{"formula": "trigonal NbZr2O6", "sg": "P-3m1, No. 164", "case": "+3.6% biaxial strain in the (0001) plane", "xc": "WC", "energy relative to the unstrained structure [meV/atom]": 22.57, "half-trace of the in-plane stress tensor (compression negative) [GPa]": 9.240}
{"formula": "γ-titanium aluminide", "case": "+1.2% biaxial strain in the (100) plane", "xc": "MEAM (force field)", "energy relative to the unstrained structure [meV/atom]": 3.563, "half-trace of the in-plane stress tensor (compression negative) [GPa]": 2.869}
{"formula": "monoclinic NiAl5", "sg": "C2/m, No. 12", "case": "+4.5% biaxial strain in the (001) plane", "xc": "PET-OMat-S (machine-learned potential)", "energy relative to the unstrained structure [meV/atom]": 15.68, "half-trace of the in-plane stress tensor (compression negative) [GPa]": 3.301}
{"formula": "CuAlCl2Br2", "sg": "Cm", "case": "+2% uniaxial strain along [010]", "xc": "PBE+D3(BJ)", "energy relative to the unstrained structure [meV/atom]": 1.778, "uniaxial stress (tension positive) [GPa]": 1.256}